Computed values

1. RuCrCl₆ [R3]: r2SCAN+U+rVV10 enthalpy of formation -1.07 eV/atom
2. InSb₃O₁₄P₂ [P1]: r2SCAN+rVV10 net magnetic moment μ 0.00 μB per atom
3. AgPtO2 [Pmmm]: r2SCAN density 9.88 g/cc, energy above the convex hull of competing phases 101 meV/atom, atomization energy per atom 3.94 eV/atom, total density of states (TDOS) at E_F 0.42 per eV per atom
4. 1T-GeTe₂: r2SCAN+D4 enthalpy of formation 0.09 eV/atom
5. Ti15TeO32 [Pm]: r2SCANh enthalpy of formation -3.19 eV/atom
6. Ca9In10Si12O48 [F222]: r2SCAN volume per atom 11.8 Å3/atom
7. Sn₃PtIr₂ [P6₃/mcm]: r2SCAN modulus of rigidity (G) 58 GPa, E-modulus 156 GPa
8. Zn₃TeO₄F₄ [P2/m]: r2SCAN+rVV10 density 5.70 g/cc, energy above the convex hull of competing phases 15 meV/atom, atomization energy per atom 3.83 eV/atom
9. Sc₂CuCsSe₄ [Cmcm]: r2SCAN+rVV10 enthalpy of formation -1.55 eV/atom
10. ScAuGe [P63mc]: r2SCAN density 9.33 g/cc, energy above the convex hull of competing phases -51 meV/atom, atomization energy per atom 4.56 eV/atom, total density of states (TDOS) at E_F 0.14 per eV per atom
11. Cd₂Ag₂P₃S₉ [C2]: r2SCAN+U, scaled to measurement Mn²⁺ emission energy (r2SCAN+U) 1.63 eV
12. Ca₃SiO₅ [R3m]: HSE06 calculated energy band gap 5.06 eV